Simulation summary

Calculations on an O atom (bonded to 1 In and 2 Zn; 3.49 Å from the defect) at interstitial H (charge -1; as a hydroxyl; nearest metals Ga at 2.4 Å, In at 2.5 Å, In at 2.6 Å, In at 2.8 Å and Ga at 3.0 Å) in amorphous InGaZnO4 of low density (4.75 g/cm³) with r2SCAN meta-GGA (remark: not checked against measurements; a learned potential made the glass; it may ionize in a larger cell; metals trap two of the electrons, and in HSE06 such forms are almost never as stable as charge +1; without the cell's charged background, about 0.2 eV higher per unit of positive charge; with the core hole its sign may differ) yield an initial-state O 1s binding-energy shift (relative to its element's mean in the defect-free film) of -1.00 eV and an initial-state O 1s binding-energy shift (relative to the same atom without the defect) of -0.37 eV.